DD-PBE0 on HSE06 geometries predicts that a Si-site vacancy complexed with interstitial O in 4H-SiC (4H polytype, charge -1, spin 1/2, on the hexagonal site of Si, about Cs symmetry, nucleus: Si with 4 C at 1.82 to 1.89 Å, 1.82 Å from the atom with the most spin, mean of 2 alike) has a net spin within the atom's Voronoi cell of 0.014 electrons.
DD-PBE0 on HSE06 geometries gives a vacancy of O next to a vacancy of O in alpha-quartz SiO2 (P3221) (charge -1, spin 1/2, about C2 symmetry, nucleus: Si with 3 O at 1.66 to 1.68 Å and 1 Si at 2.53 Å, 2.53 Å from the atom with the most spin, mean of 2 alike) a net spin within the atom's Voronoi cell of 0.207 electrons.
r2SCAN on HSE06 geometries predicts that a C-on-Si substitution complexed with interstitial H in β-Si3N4 (charge 0, spin 1/2, about Cs symmetry, nucleus: Si with 4 N at 1.72 to 1.77 Å, 2.79 Å from the atom with the most spin, mean of 2 alike) (remark: this charge is never the stable one) has a net spin within the atom's Voronoi cell of 0.012 electrons.
HSE06 predicts that a C-on-N substitution in sinoite (Si2N2O) (charge 0, spin 1/2, about C1 symmetry, nucleus: Si with 1 O at 1.62 Å and 3 N at 1.72 to 1.73 Å, 4.44 Å from the atom with the most spin) has a net spin within the atom's Voronoi cell of 0.003 electrons, a l = 0 projected spin population in the atom's PAW sphere of 0.001 electrons, a PAW-sphere p spin population of the atom of 0.002 electrons and a d-projected spin magnetization within the atom's PAW sphere of 0.001 electrons.
DD-PBE0 on HSE06 geometries predicts that a Hf-site vacancy in baddeleyite-type HfO2 (charge -1, spin 1/2, about C1 symmetry, nucleus: Hf with 7 O at 1.91 to 2.73 Å, 2.73 Å from the atom with the most spin) (remark: the state is in doubt) has a net spin within the atom's Voronoi cell of -0.004 electrons.
DD-PBE0 on HSE06 geometries predicts that substitutional Ni in Si-I (charge -1, spin 1/2, about Cs symmetry, nucleus: Si with 4 Si at 2.35 to 2.36 Å, 3.85 Å from the atom with the most spin, mean of 2 alike) (remark: not the lowest state that a search found; the ground state is unsure) has a net spin within the atom's Voronoi cell of 0.038 electrons.
HSE06 predicts that Ga on Sn's site in rutile SnO2 (P42/mnm) (charge +1, spin 1, about C2v symmetry, nucleus: Sn with 6 O at 2.02 to 2.19 Å, 2.19 Å from the atom with the most spin, mean of 2 alike) has a net spin within the atom's Voronoi cell of -0.006 electrons, a l = 0 projected spin population in the atom's PAW sphere of -0.003 electrons, a PAW-sphere p spin population of the atom of -0.006 electrons, a d-projected spin magnetization within the atom's PAW sphere of -0.003 electrons and a f component of the site's PAW-sphere spin magnetisation of 0.001 electrons.
PBEsol on HSE06 geometries predicts that the P self-interstitial in zinc blende InP (#216) (charge 0, spin 1/2, about Cs symmetry, nucleus: P with 1 P at 2.13 Å and 3 In at 2.45 to 2.94 Å, part of the defect and with the most spin) has a net spin within the atom's Voronoi cell of 0.492 electrons.